r2SCAN + SOC predicts that ZrCoNiSi2 in I-4m2 has a magnetic anisotropy constant of -0.017 MJ/m³ and a magnetic anisotropy energy of -0.0071 meV per magnetic atom.
r2SCAN + SOC predicts that ordered MnAs<sub>0.5</sub>P<sub>0.5</sub> in P-6m2, No. 187 has a magnetic anisotropy constant of -1.15 MJ/m³ and a magnetic anisotropy energy of -0.22 meV per magnetic atom.